First-principles data

| crystal | space group | system | method | remark | CBM effective mass [m₀] |
|---|---|---|---|---|---|
| monoclinic Se₃Cl₂ | P2₁/c | - | LDA | doubtful | 0.81 |
| monoclinic Hg₂ZnTe₃ | C2 | - | r²SCAN | - | 0.23 |
| orthorhombic Ge₄SSe₃ | Pmc2₁ | -1% uniaxial deformation along [100] | rev-vdW-DF2 | - | 0.24 |
| frankdicksonite (BaF₂) | - | - | revPBE | - | 0.50 |
| Sc3In2N5 | R-3m | - | GGA-PBEsol | - | 0.59 |
| Ga2Al2SiO8 | Cm | - | mBJ | - | 0.44 |
| monoclinic HfCl₄ | P2/c | -0.5% uniaxial deformation along [001] | GLLB-SC | - | 2.46 |
| tetragonal SrZn₂PAs | P4mm | - | r²SCAN | - | 0.21 |